{"compound": "rhombohedral Ba2BiSbO6", "method": "PBEsol", "ΔE_mix vs. R-3 BaBiO3 and R-3 BaSbO3 [meV per atom]": -118.0}